Calculated properties

Within TASK, the germanium interstitial (Ge_i) in the vicinity of the interface between HfO2/SiO2 and Si0.75Ge0.25(001) coherently strained to silicon (2.3 Å into the amorphous SiO2 from interface 4, the lower (001) face of Si0.75Ge0.25 against SiO2, bonded to 3 O at charge +2, bonded to 1 H + 1 O + 1 Si at charge 0) (remark: one site in one model; the defect moves or rebonds away from this site; the same calculation in HSE06 missed its lab check) is found to have an effective electron correlation energy, U_eff, of the defect in charge state +1 of -0.89 eV.
Within LAK on r2SCAN geometries, an O atom (bonded to 3 Ga; 2.78 Å from the defect) at an O vacancy with one H 2.8 Å away (charge -1; as H on metal; the missing O was bonded to 2 Ga and 1 Zn; the metals nearest to the vacant site are Ga at 1.5 Å, Ga at 1.5 Å, Zn at 2.6 Å, Ga at 3.5 Å and Zn at 3.5 Å) in a-Ga-Zn-O (cation ratio Ga:Zn = 2:1) (remark: such values missed their lab check; a learned potential made the glass; metals trap two of the electrons; the sign means little, as η is near 1) is found to have a ¹⁷O quadrupole coupling constant (C_Q) of -4.74 MHz.